Computed values

bare m-ZrO2(-111) surface, top Zr atom (originally bonded to 6 O) carrying 1 SCH3 (the surface has 1 H on its O atoms), surface area of 1.33 nm² per cell by r2SCAN+rVV10 => Bader charge q of the zirconium atom 2.65 e, net Bader charge of all ligands -0.59 e, Zr atom outward displacement 0.04 Å, minimum bond length of the Zr atom to the surface 2.10 Å, number of surface atoms still bonded to the Zr atom 6
glassy ZrF4, top Zr atom (originally bonded to 6 F) carrying 2 PMe3, surface area of 1.39 nm² per cell by r2SCAN+rVV10 (remark: a state may be metastable; one site of one small amorphous model) => Bader charge q of the zirconium atom 2.72 e, net Bader charge of all ligands 0.44 e, Zr atom outward displacement 0.02 Å, minimum bond length of the Zr atom to the surface 2.11 Å, number of surface atoms still bonded to the Zr atom 5